Sc3Se2S (#71), +2% uniaxial strain along [001] by rSCAN -> mean density of states in a window of roughly ±0.2 eV centred on EF 0.522 states/eV per atom
AuN2Te (P-1) by BEEF-vdW -> ΔEf -0.07 eV/atom
A15 Mo3Sn (#223), -2% biaxial strain in the (001) plane by r2SCAN -> mean density of states in a window of roughly ±0.2 eV centred on EF 0.554 states/eV per atom, energy difference ΔE with respect to the unstrained lattice 20.49 meV per atom, avg. in-plane stress (+ = tension) -10.35 GPa
ordered Cr4Al0.5In0.5 (#2) by MACE-MPA-0 (machine-learned potential) (remark: not the ground state) -> ΔEf 0.15 eV/atom
ordered Cs0.25K0.25Rb0.5AgTe (#107) by r2SCAN (remark: doubtful) -> static k value 12.0
Y4Zr2C5N (#8) by r2SCAN -> mean density of states in a window of roughly ±0.4 eV centred on EF 0.514 states/eV per atom, Γ-point frequency of the computational cell's topmost phonon branch 578.3 cm^-1, E_mix (ref. Y2ZrN3 and Y2ZrC3, both P-3m1) 2.195 meV per atom
K2HfRuO6 (#225) by r2SCAN -> V/N 12.7 Å3/atom
Li4CuNBrCl (#44), +1% biaxial strain in the (010) plane, other dimensions held by PBEsol -> softest optical mode frequency at q = 0 (negative if unstable) 86.30 cm^-1
ordered In0.2Ga0.8Sb (#160), -1.2% biaxial strain in the (0001) plane by PBE0 -> V/N 29.5 Å3/atom
W3Ru (Pm-3n) by OFR2 -> mean density of states in a window of roughly ±0.2 eV centred on EF 1.037 states/eV per atom
chalcopyrite CuTlTe2 by LDA -> ΔEf -0.09 eV/atom; vs observed: CuTlTe2 (phase not stated): formation enthalpy -72.6 kJ/mol (298 K, EMF)
ordered Cs0.5Rb0.5YSe2 (#187) by PET-OMAD-S (machine-learned potential) -> V/N 30.3 Å3/atom
Mg2CdHgZn2Te6 (#3) by r2SCAN -> calculated minimum direct band gap 0.993 eV
ordered Ba0.2Sr0.6Ca0.2Te (#8) by MACE-MPA-0 (machine-learned potential) -> bulk modulus B 34 GPa
NiZnGa (#131) by r2SCAN -> mean density of states in a window of roughly ±0.2 eV centred on EF 0.370 states/eV per atom, directionally averaged bare plasma frequency 6.398 eV, intraband plasma frequency ωp (E ∥ ab) 6.791 eV, Drude plasma energy ħω_p along the c axis 5.528 eV, directionally averaged resistivity–mean free path product 10.29 10⁻¹⁶ Ω m², ρλ perpendicular to the c-axis 9.463 10⁻¹⁶ Ω m²
hexagonal MnCoGe (P63/mmc), +2.4% biaxial strain in the (10-10) plane, other dimensions held by LDA -> magnetic moment 1.10 Bohr magnetons per atom; vs observed: unstrained MnCoGe (Ni2In type, P63/mmc): saturation moment per atom 0.9 μB
BaCu2GeS3Se (P1), +1% biaxial strain in the (100) plane by vdW-DF-cx -> calculated minimum direct band gap 1.042 eV
CuC2P3 (#63) by r²SCAN+D3(BJ) -> mean density of states in a window of roughly ±0.4 eV centred on EF 0.297 states/eV per atom
B5N3Sb2 (#44) by PET-MAD-S 1.6 (machine-learned potential) -> softest optical mode frequency at q = 0 (negative if unstable) 51.57 cm^-1
D022 MoNi3 by r2SCAN -> second-order elastic constant C13 201.3 GPa, second-order elastic constant C33 354.8 GPa, second-order elastic constant C44 146.3 GPa, polycrystalline Poisson's ratio ν (Hill average) 0.322, longitudinal wave velocity of the polycrystalline aggregate 6.340 km/s, polycrystalline shear wave velocity 3.246 km/s
L12 Fe3Pt, +2.4% biaxial strain in the (110) plane by r2SCAN -> mean density of states in a window of roughly ±0.2 eV centred on EF 0.679 states/eV per atom, ⟨vF⟩ 3.723 10⁵ m/s, spin polarization P close to the Fermi level -69.67 %, maximum spin magnetic moment on a single atom 3.117 Bohr magnetons, energy difference ΔE with respect to the unstrained lattice -4.006 meV per atom, avg. in-plane stress (+ = tension) 1.692 GPa; vs observed: unstrained Fe3Pt (ordered fcc, Pm-3m): ordered moment 2.7 μB (for Fe)
Pb4CdSTe4 (#166), at 8 GPa by HSE06 -> V/N 27.7 Å3/atom
aluminum sulfide (#156), on the lattice of Al2Se3 by DD-RSH-CAM -> calculated band gap Eg 3.64 eV; vs observed: unstrained Al2S3 (P61): band gap 4.1 eV
Sr4BeCdP2As2 (#6) by optB88-vdW (remark: doubtful: it includes the strain energy of another functional's geometry) -> ΔEf -0.93 eV/atom
ordered KNa0.5Li0.5S (#115) by r2SCAN -> conduction-band effective mass 0.34 m_e
Cd4Hg2S3TeSe2 (Cm) by LDA (remark: doubtful: it includes the strain energy of another functional's geometry) -> ΔEf -0.41 eV/atom
cobalt(II) sulfide (#216) by WC -> mean density of states in a window of roughly ±0.2 eV centred on EF 1.046 states/eV per atom, ⟨vF⟩ 4.607 10⁵ m/s
ordered Sn0.5Si0.5O2 (#65) by RS-DDH -> calculated band gap Eg 4.81 eV
ScIn2N3 (Imm2) by vdW-DF -> calculated band gap Eg 1.31 eV
V5Pd (#65) by MACE-MPA-0 (machine-learned potential) -> softest optical mode frequency at q = 0 (negative if unstable) 110.6 cm^-1
Ti4PtAg (#123) by r2SCAN -> theoretical density 8.247 g/cc, mean NN distance 2.768 Å, cell parameter a 3.075 Å, unit-cell edge length c 10.53 Å, average distance from the Pt site to its 12 nearest neighbors 2.837 Å
Zr2PdAuCu2In2 (P-4m2) by r2SCAN -> ΔEf -0.48 eV/atom